Computed values

LaFeSi2 (Cmcm), (001) surface, 6.0 Å film by DFT (PBEsol) => calculated energy band gap 0.00 eV
InGa4AlSb6 (Cm), (010) surface, 6.5 Å film by HSE06 hybrid DFT => calculated energy band gap 1.16 eV
BaAs2P (C2/m) by r²SCAN0 => calculated energy band gap 1.86 eV
CrTa2S5Se (Cm) by HISS => calculated energy band gap 0.00 eV